Simulation summary

Ca<sub>2</sub>Mg<sub>2</sub>Zn (Cmc2<sub>1</sub>) by r2SCAN meta-GGA → CIELAB lightness L* 88, CIE a* 1, yellowness (b*) 3, CIELAB chroma C* 3
Ac<sub>2</sub>HfP<sub>2</sub>N<sub>6</sub> (R-3m) by r2SCAN meta-GGA → V<sub>zz</sub>(P) -2.07 ×10²¹ V/m², η<sub>Q</sub>(P) 0.00, V<sub>zz</sub>(N) 1.61 ×10²¹ V/m², η<sub>Q</sub>(N) 0.52, absolute value of eQV_zz/h at the nitrogen nucleus 0.795 MHz, highest-frequency N NQR line 0.700 MHz